{"compound": "4H-SiC", "space_group": "P63mc", "system": "pair made of aluminum at the silicon position and vanadium at the silicon position, 4H polytype, charge -1, spin 1/2, on the hexagonal site of Si and the quasi-cubic site of Si, about Cs symmetry, nucleus: Si with 4 C at 1.84 to 1.90 Å, 3.11 Å from the atom with the most spin, mean of 2 alike", "method": "r2SCAN on HSE06 geometries", "remark": "the isotropic part lacks core polarization", "²⁹Si Fermi contact term [MHz]": -32.9, "b(²⁹Si) (A∥ = a + 2b) [MHz]": -1.69}